First-principles data

With vdW-DF-cx, we obtain for BrInO (space group No. 59) (+3% [010] uniaxial strain) a ΔE vs. the undeformed cell of 4.767 meV per atom and a uniaxial stress σ (positive in tension) of 2.290 GPa.
With DFT (PBEsol), we obtain for GaInTe2 (space group No. 140) (+1.6% [001] uniaxial strain) an average lateral strain of -0.471 %.